Calculations on solid Fe(C8H10O4)(CO)3 (C8H10O4 has SMILES C=C(C(=C)C(=O)OC)C(=O)OC) (molecular crystal, space group P21/c, 4 formula units per primitive cell) with rev-vdW-DF2 (remark: this method missed its lab check on differences between like compounds) yield a ΔE$_{ZPE}$ (gas minus crystal) of -5.1 kJ/mol. Calculations on the complex formed by a substitutional manganese impurity at the gallium site and a substitutional silicon impurity at the gallium site in GaN (charge +1, spin 2, about Cs symmetry, nucleus: Mn with 4 N at 1.94 to 2.09 Å, part of the defect and with the most spin) with HSE06 (remark: transition-metal guests' couplings missed their lab check; the orbital term is left out, and may be large) yield a lowest-magnitude ⁵⁵Mn principal HFCC A$_{ii}$ of -50.6 MHz, a ⁵⁵Mn principal hyperfine coupling constant of intermediate magnitude of -105 MHz, a largest-magnitude principal value of the ⁵⁵Mn hyperfine tensor of -123 MHz and a core contribution to the isotropic hyperfine coupling A$_{iso}$(⁵⁵Mn) of -237 MHz. With r2SCAN ΔSCF on r2SCAN+rVV10 geometries, we obtain for a Si atom (in C3H9Si; bonded to 3 C, and to O of the surface) of reacted SiMe3Cl (split into C3H9Si (on O) and Cl (on La)) on bare hexagonal La2O3(0001) (coverage 0.83 per nm²) (remark: not checked against measurements; other products may be lower) an initial-state component of the Si 2p3/2 core-level shift (CLS) with respect to Si bonded to 3 C and Cl in the free SiMe3Cl molecule of -0.42 eV. With RPBE//rev-vdW-DF2, we obtain for Rh(cod)(Cp)* + O* → Rh(cyclo[CH$_{2}$CH$_{2}$CHCHCH$_{2}$CHCHCH])(Cp)* + OH* on Rh(100) (cod: 1,5-cyclooctadiene) (remark: a lower path, on which other bonds change too, may exist) an E$_{act}$ vs. separately adsorbed reactants of 1.82 eV.